First-principles data

[HSE06 on r2SCAN+rVV10 geometries] Pca2_1 ZrO₂ (001) slab in vacuum (3 cation layers), P ∥ c, OH⁻(ads) on the P+ face and H⁺(ads) on the P− face, 1 of each per 27 Å² cell (remark: not checked against measurements; sensitive to the arrangement of H; the k-mesh can miss a band edge): ionisation energy E_I on the P+ side = 6.91 eV, ionization energy (IE) at the face with negative polarization charge = 7.18 eV, electron affinity (positive polarization face) = 2.26 eV, electron affinity (EA) on the face with negative polarisation charge = 2.53 eV, calculated band gap (counting any surface states) = 4.7 eV